formula; method; remark; result
a-Y0.45Ta0.24Ti0.22Sc0.09O1.85; r2SCAN+rVV10; a learned potential made the glass; "mass per unit volume 5.788 g/cm^3; Young's modulus E 120 GPa; ⟨CN_cation⟩ 6.26; avg. bond length 2.151 angstrom; formation energy -3.56 eV atom⁻¹"
a-Mo0.74Ti0.21N0.05; r²SCAN; a learned potential made the glass; "mass per unit volume 8.653 g/cm^3; average number of nearest neighbors per atom 12.6; avg. bond length 2.858 angstrom; formation energy 0.110 eV atom⁻¹"
amorphous silicon aluminum oxynitride (Al/(Si+Al) = 0.11, N/(N+O) = 0.09); r2SCAN+rVV10; a learned potential made the glass; "mass per unit volume 2.324 g/cm^3; Young's modulus E 78.9 GPa; ⟨CN_cation⟩ 3.97; avg. bond length 1.646 angstrom; formation energy -2.76 eV atom⁻¹"
a-As0.31Te0.29Se0.23Ga0.17; r2SCAN+rVV10; a learned potential made the glass; "mass per unit volume 5.047 g/cm^3; Young's modulus E 24.2 GPa; average number of nearest neighbors per atom 2.83; avg. bond length 2.541 angstrom; formation energy -0.156 eV atom⁻¹"
a-Hf0.61Ti0.25Ta0.14O2.07; r2SCAN+rVV10; a learned potential made the glass; "mass per unit volume 8.011 g/cm^3; Young's modulus E 131 GPa; ⟨CN_cation⟩ 6.21; avg. bond length 2.055 angstrom; formation energy -3.51 eV atom⁻¹"
a-Hf0.54Sc0.25Zr0.21O1.88; r2SCAN+rVV10; a learned potential made the glass; "mass per unit volume 7.432 g/cm^3; Young's modulus E 144 GPa; ⟨CN_cation⟩ 6.41; avg. bond length 2.115 angstrom; formation energy -3.74 eV atom⁻¹"
a-Se0.43As0.37Si0.2; a learned potential; -; "density (d) 3.627 g/cm^3; number density 32.45 atoms/nm³; average number of nearest neighbors per atom 2.778"
amorphous Fe71B21Hf8; r²SCAN; a learned potential made the glass; "mass per unit volume 8.370 g/cm^3; average number of nearest neighbors per atom 12.1; avg. bond length 2.510 angstrom; formation energy -0.0292 eV atom⁻¹"